Calculated properties

We ran DFT-PBEsol on VNbS₅ (space group No. 11) and found that its average DOS within approximately ±0.4 eV of the Fermi level is 0.404 states/eV per atom.
We ran mBEEF on a neutral missing C atom (next to 4 Hf and 2 Ta) in Ta₂Hf₂C₃N (space group No. 47) (32-atom cell) and found that its average DOS within approximately ±0.4 eV of the Fermi level is 0.269 states/eV per atom.
We ran DFT-r2SCAN on a B atom occupying a C lattice site in V₄C₂PS (space group No. 187) (1 in 8) and found that its average DOS within approximately ±0.4 eV of the Fermi level is 0.556 states/eV per atom.
When a neutral missing Hf atom in NbHfN₂ (space group No. 57) (32-atom cell) is calculated with DFT-PBEsol, the average DOS within approximately ±0.4 eV of the Fermi level is 0.340 states/eV per atom.
When Al₂IrO₆ (space group No. 136) is calculated with DFT-PBEsol, the average DOS within approximately ±0.4 eV of the Fermi level is 0.429 states/eV per atom.
We ran r²SCAN+SOC on a La atom occupying a Ba lattice site (site 2 of 2) in NiBa₂P (space group No. 160) (1 in 14) and found that its average DOS within approximately ±0.4 eV of the Fermi level is 0.613 states/eV per atom.
We ran DFT-PBEsol on La₂AsTe (space group No. 166) and found that its average DOS within approximately ±0.4 eV of the Fermi level is 0.430 states/eV per atom.
We ran DFT (LDA) on AgSr₂GeSi₂ (space group No. 69) and found that its average DOS within approximately ±0.4 eV of the Fermi level is 0.255 states/eV per atom.
When a neutral Au vacancy (14-fold site) in Sc4Au3In (space group R-3m) (32-atom cell) is calculated with HSE03, the average DOS within approximately ±0.4 eV of the Fermi level is 0.585 states/eV per atom.
We ran DFT-PBEsol on a Sn atom occupying a Zn lattice site in AlZnY₂ (space group No. 38) (1 in 6) and found that its average DOS within approximately ±0.4 eV of the Fermi level is 0.974 states/eV per atom.
When a La atom occupying an Y lattice site in Sn₂YCa (space group No. 123) (25% La) is calculated with mTASK, the average DOS within approximately ±0.4 eV of the Fermi level is 0.463 states/eV per atom.
When Hf₂Ge (space group No. 140) is calculated with optB88-vdW, the average DOS within approximately ±0.4 eV of the Fermi level is 0.447 states/eV per atom.